First-principles data

According to r2SCAN+SOC, Y$_{3}$BiTe$_{2}$ (C2/m) has a density of states N(E) averaged over approximately E$_{F}$ ± 0.2 eV of 0.485 states/eV per atom.
According to MS0, a slab cut parallel to the (001) plane of NdTeCl (~8 Å thick) has an ionization potential of 6.06 eV.
According to GGA-PBEsol, C replacing N (site 3 of 8) in ordered Ga$_{0.25}$Al$_{0.75}$BN$_{2}$ (Cm) (1 in every 16 substituted) has a ΔE$_{sub}$ of 4.58 eV.
According to HSE, Zn replacing Pd (site 2 of 4) in MgHf$_{2}$Pd$_{9}$ (P4/mmm) (1 in every 18 substituted) has a density of states N(E) averaged over approximately E$_{F}$ ± 0.4 eV of 0.155 states/eV per atom.
At the rMS-RPBEl level, the ordered SrMg$_{0.5}$Zn$_{0.5}$ (110) surface (P4/mmm) (13.7 Å thick layer) (remark: doubtful: it includes the strain energy of another functional's geometry) shows a surface formation energy of 0.47 J/m^2.
According to mBEEF, In replacing Pd in Pd$_{2}$Sn$_{3}$ (P6$_{3}$/mmc) (1 in every 12 substituted) has a density of states N(E) averaged over approximately E$_{F}$ ± 0.4 eV of 0.367 states/eV per atom.
At the GGA-PBEsol level, the (100) surface of In4GaAs5 (I-4) (9.5 Å film) shows an ionization potential of 4.71 eV.
At the HSE level, Fe$_{3}$As (P6$_{3}$/mmc) (remark: doubtful: it includes the strain energy of another functional's geometry) shows an E$_{f}$ of -0.11 eV per atom.
According to MACE-MPA-0 (machine-learned potential), Ta$_{2}$Mn$_{3}$Au (P6$_{3}$/mmc) has an atomic volume of 14.3 Å³ per atom.
According to GGA-PBEsol, the neutral C vacancy (site 1 of 3) in Zr$_{6}$C$_{5}$ (C2/m) (33-site supercell, μ_C at the C-rich limit) has an energy of formation of 2.25 eV.
According to r²SCAN, Ba$_{3}$La$_{3}$As$_{2}$PSe$_{3}$ (Cm) has a polycrystalline shear wave velocity of 2.434 km/s and an elastic-constant Debye temperature T$_{D}$ of 251.3 K.
According to r²SCAN, Sn substituting for Mg (next to 3 Ni and 5 Rh) in Mg4Rh3Ni (R-3m) (1 in 16) has a density of states N(E) averaged over approximately E$_{F}$ ± 0.4 eV of 0.438 states/eV per atom.
According to GGA-PBEsol, the Au$_{3}$In (001) surface (Pmmn) (20.5 Å thick layer) has a surface formation energy of 0.73 J/m^2.
According to GGA-PBEsol, In2Al3P3Sb2 (R3m) (remark: without LO-TO splitting) has a highest Γ-point phonon frequency of 411 cm-1.
According to DFT-LDA, the NaO (010) surface (Immm) (14.5 Å thick layer) has an ionization potential of 4.00 eV.
According to HISS, Ag$_{2}$In$_{2}$GeO$_{6}$ (C2/m) has a theoretical energy gap of 2.74 eV.
According to WC, the (11-20) surface of PtAg3 (R-3m) (4.2 Å film) has a WF of 4.29 eV.
According to GGA-PBEsol, Te replacing S (next to 1 Ag, 2 In and 1 Sn) in AgIn$_{3}$Sn$_{2}$S$_{8}$ (R3m) (1 in every 16 substituted) has a density of states N(E) averaged over approximately E$_{F}$ ± 0.4 eV of 0.149 states/eV per atom.
At the DFT-LDA level, the ordered In$_{0.25}$Al$_{0.75}$As$_{0.5}$Sb$_{0.5}$ (11$\bar{2}$0) surface (R3m) (4.3 Å thick layer) shows an ionization potential of 5.43 eV.
According to PET-OMat-S (machine-learned potential), Sr replacing Ba in Ba$_{2}$Sc$_{2}$O$_{5}$ (Pbam) (1 in every 8 substituted) has a ΔE$_{sub}$ of -0.12 eV.
At the HSE level, the neutral C vacancy in Nb$_{2}$CuC (P6$_{3}$/mmc) (32-atom cell, chemical potentials of the pure elements) (remark: doubtful: it includes the strain energy of another functional's geometry) shows an energy of formation of 2.73 eV.
According to mTASK, Cd substituting for Mg in Mg2Rh (I4/mcm) (1 in 16) has a density of states N(E) averaged over approximately E$_{F}$ ± 0.4 eV of 0.348 states/eV per atom.
According to r2SCAN+SOC, a neutral Sc-on-Sb antisite (site 2 of 2) in ScSb (P6$_{3}$/mmc) (32-site supercell, μ_Sb at the Sb-rich limit) (remark: doubtful: it includes the strain energy of another functional's geometry) has an energy of formation of 6.94 eV.
At the HSE level, Hf substituting for Ta (site 2 of 3) in Ta2NbW3 (C2/m) (1 in 12) shows a density of states N(E) averaged over approximately E$_{F}$ ± 0.4 eV of 0.664 states/eV per atom.
At the r²SCAN level, Mg4La2PdAu (Amm2) shows a unit-cell parameter a of 8.247 angstrom, a lattice parameter b of 4.481 angstrom and a c lattice constant of 10.51 angstrom.
According to r2SCAN+rVV10, the (110) surface of CuZn3Ga (Cmcm) (8.1 Å film) has a density of states N(E) averaged over approximately E$_{F}$ ± 0.2 eV of 0.289 states/eV per atom.
At the rVV10 level, a sheet of ZrSn2S4Se2 (C2/m) (1 layer) shows a theoretical energy gap of 0.58 eV.
According to TASK, the neutral Cd vacancy in cubic CsCdCl$_{3}$ (supercell size: 40 atoms) (remark: doubtful: the moment doesn't fit the electron count, so bands are partly filled on this k-mesh) has a M$_{tot}$ per cell of 0.746 μB and a maximum local spin moment of 0.035 μB.
According to r2SCAN+D3(BJ)-ATM, the Zr$_{3}$As$_{2}$ (001) surface (Pnma) (10.1 Å thick layer) has a WF of 3.94 eV.
At the r²SCAN level, the Zr$_{3}$Nb$_{2}$N$_{5}$ (100) surface (C2/m) (18.4 Å thick layer) shows an average nearest-neighbour interatomic distance of 2.172 angstrom, a slab thickness between the outermost nuclei of 17.19 angstrom and a shortest interatomic distance d$_{min}$ of 2.016 angstrom.
At the r2SCAN-L level, Sn substituting for Co in C15 NbCo2 (Fd-3m) (1 in 16) shows a density of states N(E) averaged over approximately E$_{F}$ ± 0.4 eV of 1.468 states/eV per atom.
According to GGA-PBEsol, the neutral Se vacancy in ordered Cd$_{0.25}$Hg$_{0.25}$Zn$_{0.5}$Se (P$\bar{4}$2m) (32-atom cell, chemical potentials of the pure elements) has an energy of formation of 1.98 eV.